Calculated properties

Formula	Symmetry	Case	Theory	Remark	Result
HfI4 on the Si(100)-(2×1):H surface, one H on every dimer atom	-	molecular adsorbate, areal density 0.85 nm⁻²	r²SCAN+rVV10	-	surface deformation energy 0.01 eV; adsorbate distortion energy 0.01 eV; interaction energy of the deformed adsorbate and surface -0.48 eV; nonlocal correlation contribution to the adsorption energy (dispersion) -0.40 eV; change in zero-point energy upon adsorption 0.01 eV; maximum adsorbate vibrational wavenumber (harmonic approximation) 217 cm⁻¹
4H-silicon carbide	-	vacancy-Mg pair (V(Si)–Mg(Si)), 4H polytype, charge +1, spin 3/2, on the quasi-cubic site of Si and the quasi-cubic site of Si, about C1 symmetry, nucleus: Si with 4 C at 1.84 to 1.89 Å, 1.84 Å from the atom with the most spin	r²SCAN on HSE06 geometries	a state with opposed spins is lower; the ground state is unsure	N↑ − N↓ in the atom's Voronoi cell 0.006 electrons
V_O with 2 added H near the a-SiO2/a-InGaZnO4 interface	-	within non-crystalline InGaZnO4, 1.3 Å from interface no. 1	HISS	one site in one model; the glass itself may hold the carrier; the passivant doesn't stay bonded at the defect; includes a wider rearrangement of the stack; an unsure charge correction; the same calculation in HSE06 missed its lab check	thermodynamic transition level ε(+4/+2) relative to the valence band maximum of amorphous InGaZnO4 3.03 eV
the gas-phase dissociation B(SiCl3)Cl2 → BCl2 + SiCl3	-	-	ωB97M-V//ωB97X-D3(BJ)	not checked against measurements	bond strength (BDE, 0 K) 3.82 eV
methylated amorphous SiO2 as a model for SiOCH, with 2.8 Si–CH3 nm⁻² and 1.4 OH nm⁻²	-	octylphosphonic acid adsorbed, lateral cell area 2.90 nm², under 10 Pa of gas	transition-state theory on ωB97M-V//r²SCAN+rVV10	not checked against measurements; one patch of a glass that a learned potential made; the slab may have a lower form	common logarithm of the fraction of sites occupied by the intact molecule at equilibrium at 250 °C, disregarding reactions -2.9
CdTe (cadmium telluride)	F-43m	1/2⟨110⟩{001} edge dislocation, dislocation with b = 1/2⟨110⟩ lying along ⟨110⟩ in the (001) slip plane, lowest-lying core structure located, periodic dipole model, 23 Å between cores	DFT (r2SCAN)	the same calculation in HSE06 missed its lab check; the cell has little or no gap, so it may not be converged; the crystal between the cell's cores is strongly sheared	highest occupied electronic state of the two cores, referenced to the bulk valence band edge (bulk E_g = 1.17 eV) 0.85 eV; lowest unoccupied state above the bulk valence band maximum, over both dislocation cores, for a bulk band gap of 1.17 eV 0.94 eV
a-HfO2 with an areal fluorine density of 6.7×10¹⁴ cm⁻²	-	etch step *HfF5 + *O + HF(g) + HF(g) → *HfF5-F + *O-H + HF(g) (HF splitting its H-F bond over HfF5 and O, with a second HF as the proton's relay), at a site where one Hf atom starts bonded to F at 1.89, F at 2.06, F at 2.09, F at 2.15, F at 2.16, O at 1.96 Å, 1.19 nm² cell	RPBE//r²SCAN+rVV10	not checked against measurements; a better way to the gas may need less; one patch of a glass that a learned potential made; one site of one small amorphous model; the barrier may be largely the molecule's release from another site; the surface is metastable, as it has a lower form	maximum energy climb along the path through desorption, from any state to a later one 0.59 eV
fluorinated bixbyite In2O3(111) with a surface F density of 10.1 × 10¹⁴ cm⁻²	-	surface In atom (bonded to 4 F and 2 O; 1.3 Å below the surface's top heavy atom)	HSE06 ΔSCF on r²SCAN+rVV10 geometries	its lab check passed, but had no case like this; one of several forms of this termination; its calibration, in a metal, may not carry over	In 3d5/2 core-electron binding energy (CEBE) relative to vacuum after calibration to a single measured line 451.82 eV
AlN (wurtzite), Ga content 4.17% and Lu content 4.17% of cation sites	-	fully relaxed Al44Ga2Lu2N48 supercell, one special quasi-random structure	r²SCAN+rVV10	-	average QTAIM atomic charge of Al 2.50 e; average QTAIM atomic charge of Ga 1.65 e; average QTAIM atomic charge of Lu 1.93 e; average QTAIM atomic charge of N -2.44 e
elementary step COOH* + * → CO2* + H* on RuAl(100) with Al termination	-	-	RPBE//rev-vdW-DF2	-	activation energy (E_a) relative to the adsorbed reactant state 1.61 eV
gas-phase electron-impact dissociative ionization e + MnS2 → MnS⁺ + S + 2e	-	-	ωB97M-V//ωB97X-D3(BJ)	not checked against measurements; spin-contaminated	thermochemical threshold at 0 K 10.95 eV
clean Ru(0001)	-	reaction Ru(tmm)(CO)3 → C7H5O3Ru* + H* (by C-H scission; Ru(tmm)(CO)3 = tricarbonyl(trimethylenemethane)ruthenium) at a full inhibitor layer of 1,2,4-triazole (bound by triazole → C2H3N3*; 3.8 per nm²), lateral cell area 1.57 nm², under 10 Pa of gas	transition-state theory on r²SCAN+rVV10	not checked against measurements; with estimated vibrations	Arrhenius activation energy of the reaction from the adsorbed state at 250 °C 1.02 eV; log10 of the prefactor of the reaction from the adsorbed state in s⁻¹ at 250 °C 12.5; log10 of the forward rate constant from the adsorbed state (s⁻¹) at 250 °C 2.6; log10(k_−1/s⁻¹) for the reverse step at 250 °C 5.8; log10 of the fraction of impinging molecules that react at 250 °C -9.0
gaseous P4⁺	-	doublet, cation of: tetraphosphorus	ωB97X-D3(BJ)	-	Hirshfeld partial charge on each phosphorus atom 0.25 e; spin population (Hirshfeld) of each phosphorus atom 0.25
amorphous In-Ga-Zn-O (In:Ga:Zn = 4:2:3)	-	O atom (bonded to 2 In and 1 Ga; 3.70 Å from the defect) at interstitial H (charge +1; as a hydroxyl; nearest metals Zn at 2.3 Å, In at 2.4 Å, Ga at 2.5 Å, Zn at 2.7 Å and In at 3.0 Å)	HSE06 on r²SCAN geometries	such values missed their lab check; a learned potential made the glass; includes a lasting rearrangement of the glass	C_Q (e²qQ/h) of ¹⁷O 6.23 MHz
pseudomorphic V on Au(100)	-	3 monolayers	r²SCAN+rVV10	-	WF 3.68 eV; shortest distance between the first layer and substrate Au atoms 2.73 angstrom; atoms-in-molecules (AIM) charge per atom of the first layer 0.51 e; size of the outermost atomic layer's Hirshfeld spin moment, per atom 1.25 μ_B; surface d-band center vs. E_F, top layer 0.73 eV
Mo (molybdenum)	Im-3m	(112)[-1-11] shear superimposed on a constant hydrostatic tensile stress of 2 GPa, other stress components relaxed, stress and strain relative to the hydrostatic state	DFT (r2SCAN)	-	shortest interatomic distance d(Mo–Mo) at the highest stress for pairs that were neighbours before straining 2.63 angstrom; d_max(Mo–Mo) at peak stress over the neighbour pairs of the undeformed lattice 3.42 angstrom
polar orthorhombic (Pca21) HfO2 with Ca on 3.12% of the cation sites and compensating vacancies on 1.56% of the O sites	-	clamped to the polar phase's (111) plane at +3% biaxial strain, in its own lowest orientation, one quasi-random Hf31CaO63 cell	r²SCAN+rVV10	not checked against measurements	ΔE vs. polar Pca21 film 0.0 meV per formula unit
P-doped silica glass (PSG, atomic P/Si = 1/8, Si32P4O74 supercell)	-	reaction P=O + HF → P(F)-OH of one molecule with one P=O bond, at one 1.45 Å bond picked for a low product, with the attacked P bonded to 4 O, and the double bond's O to 1 P	r²SCAN+rVV10	this method missed its lab check on reaction energies; the glass is a bond-switching model	ΔG of reaction at 25 °C, 1 bar per gas 0.07 eV; ΔG of reaction at 400 °C, 1 bar per gas 0.66 eV; ΔG of reaction at 900 °C, 1 bar per gas 1.42 eV
SiO2 on Si(001) (model 2)	-	O atom (bonded to 2 Si at 1.60 to 1.74 Å with an angle of 120°; 2.3 Å from the defect's centre; 0.6 Å into the amorphous SiO2 from the interface) at interstitial H (charge -1; at the interface) in a stack	PBEsol ΔSCF on HSE06 geometries	atoms' shifts narrowly missed their lab check; one small model of the interface	O 1s core-level shift (CLS) referenced to the same atom in the defect-free cell -1.20 eV; O 1s chemical shift due to initial-state effects, relative to the same atom in the defect-free system -1.02 eV; final-state contribution to the O 1s core-level shift relative to the same atom without the defect -0.18 eV
amorphous WO3 with 4.1 OH/nm² (model of the native oxide on W)	-	reaction [C4H12NSi]H* + MoO2Cl2 → [C4H12NSi]MoO2Cl* + HCl at a full inhibitor layer of bis(dimethylamino)dimethylsilane (bound by SiMe2(NMe2)2 + 2 H* → SiC4H13N* + C2H7N; 2.0 per nm²), lateral cell area 1.46 nm², under 10 Pa of gas	transition-state theory on rev-vdW-DF2//r²SCAN+rVV10	not checked against measurements; a product has no bond to the surface, and might desorb; from a constrained structure, not a true saddle; one patch of a glass that a learned potential made; other bonds change too; the reference layer relaxed to a lower form; with estimated vibrations	base-10 logarithm of the per-site net rate in s⁻¹ at 250 °C, assuming no competing reactions -1.7; base-10 logarithm of the per-site net rate in s⁻¹ at 400 °C, assuming no competing reactions -1.5; base-10 logarithm of the per-site net rate in s⁻¹ at 550 °C, assuming no competing reactions -1.3
the gas-phase reaction Al(CH3)3 + Si(NH2)(OSiH3)3 → Al(NHSi(OSiH3)3)(CH3)2 + CH4	-	second reactant: a molecular model of an amino group on oxide; surface modeled: silicon oxynitride	transition-state theory with Eckart tunneling on ωB97M-V//ωB97X-D3(BJ)	not checked against measurements	common logarithm of the high-pressure limiting rate coefficient in cm³ molecule⁻¹ s⁻¹ at 100 °C -17.8; common logarithm of the high-pressure limiting rate coefficient in cm³ molecule⁻¹ s⁻¹ at 200 °C -17.6; common logarithm of the high-pressure limiting rate coefficient in cm³ molecule⁻¹ s⁻¹ at 300 °C -17.4; common logarithm of the high-pressure limiting rate coefficient in cm³ molecule⁻¹ s⁻¹ at 400 °C -17.2
reduction half-reaction [CoCl2(H2O)4]⁺ + e⁻ → [CoCl2(H2O)4] in water	-	-	ωB97M-V/SMD//B3LYP-D4 with no outer waters and a literature proton hydration energy	this method missed its lab check; the method's mean absolute error on like measurements is 0.49 V; a closed shell was kept, though an open one is lower	standard-state reduction potential referenced to SHE 2.28 V
vacant O site in amorphous InGaZnO4	-	168-atom model no. 5	DFT (r2SCAN)	a learned potential made the glass; not checked against measurements; corrected for the glass's own relaxation	long-range migration barrier from the lowest-energy site, charge state +2 1.19 eV
single Mg atom on freestanding pristine monolayer 1T-HfSe2	-	at the site where it adsorbs	r²SCAN+rVV10	-	Bader effective charge of Mg, positive for electron loss 1.65 e; r_min(Mg–Se) 2.44 angstrom